[PBEsol] Y₃Au₂Ge₄(0 1 0) surface [C2/m], 8.7 Å thin film: electron work function = 3.82 eV
[HISS] Y₃NiIn₅, (101̄0)-oriented slab, film thickness ~13 Å, plane indexed on the ordered lattice, Cd replacing the outermost In atoms: electron work function = 3.46 eV
[r²SCAN] Sc2ZrPd [P4/mmm], (110) surface, 9.3 Å film: electron work function = 3.47 eV
[PBEsol] MoAlSb(1 0 0) surface [I4mm], 6.9 Å thin film: electron work function = 4.38 eV
[r2SCAN+rVV10] YRu2GeSi [I4mm], (100) surface, 8.3 Å film: electron work function = 4.50 eV
[HISS] YPd2ZnGa2 [P-3m1], (10-10) surface, 11.0 Å film: electron work function = 4.38 eV
[PBEsol] YSc₂Pd₃(1 1 0) surface [P4/mmm], 4.7 Å thin film: electron work function = 3.25 eV
[PBEsol] LuPb2 [I4/mmm], (100) surface, 5.8 Å film: electron work function = 3.22 eV
[PBEsol] Ba₃Al₂Sn₂, (100)-oriented slab, approx. thickness 11 Å, Ga instead of the outermost Al: electron work function = 3.11 eV
[PBEsol] Au₅CuBi₄, (110)-oriented slab, approx. thickness 12 Å, P instead of the outermost Bi: electron work function = 4.71 eV
[PBEsol] Lu3Ru2Ge3 [Cmcm], (010) surface, 10.5 Å film: electron work function = 3.29 eV
[r²SCAN] BaZn₂AlGe(1 0 0) surface [I4mm], 8.9 Å thin film: electron work function = 3.37 eV
[PBEsol] Be₂Hf(112̄0) surface [P6/mmm], 7.5 Å thin film: electron work function = 4.35 eV
[HSE06] Sr₃MgIn(0 1 0) surface [Cmcm], 11.0 Å thin film: electron work function = 2.52 eV
[r²SCAN] ZrCoNiZn(1 1 0) surface [F4̄3m], 8.5 Å thin film: electron work function = 4.02 eV
[r²SCAN] W₂Al, (112̄0)-oriented slab, parent-cubic {110} orientation, thickness of about 13 Å, with replacement of the outermost aluminum by copper: electron work function = 4.84 eV
[r²SCAN] RhCo3Pt [R3m], (11-20) surface, 6.5 Å film: electron work function = 4.61 eV
[PBEsol] Zr₄Al(0 0 1) surface [I4/m], 8.5 Å thin film: electron work function = 3.77 eV
[r2SCAN-L] CaLaCo₄Ge₄(1 0 1) surface [P4/mmm], 14.8 Å thin film: electron work function = 4.30 eV
[r²SCAN] GaAlAs2 [P-3m1], (11-20) surface, 5.6 Å film (remark: doubtful: the cell's symmetry or starting geometry may have kept it from a lower structure): electron work function = 5.37 eV
[HSE03] Sc₅RuPd₄(1 1 0) surface [P4/mmm], 6.9 Å thin film: electron work function = 3.76 eV
[r²SCAN] HfTi₂Se(1 1 0) surface [Cmcm], 9.9 Å thin film: electron work function = 3.30 eV
[PBEsol] YbPt3 [Pm-3m], (111) surface, 4.7 Å film: electron work function = 4.02 eV
[PBEsol] Sr₂Pd₂Ag(1 0 0) surface [P4/mbm], 11.1 Å thin film: electron work function = 2.50 eV